When CrReNi8 [P4/m] is calculated with DFT-PBEsol, the elastic constant C33 is 362.3 GPa, the elastic constant C44 is 174.0 GPa, the Poisson's ratio (Hill average) is 0.299, the longitudinal speed of sound in a polycrystal is 6.241 km/s, the transverse speed of sound in a polycrystal is 3.339 km/s and the elastic Debye temperature is 503.0 K.
When RbMgBi [P4/nmm] (-0.75% isotropic strain within the (110) plane) is calculated with DFT-HSE06, the lowest optical phonon at the zone centre (negative if imaginary) is 52.27 cm⁻¹.
We ran N12 on Pb5Sb2OTe [P4/mmm] (remark: without LO-TO splitting) and found that its top optical phonon is 158 cm-1.
We ran SevenNet-l3i5 (machine-learned potential) on CdIn2SiO6 [R-3] and found that its volume is 11.8 Å³/atom.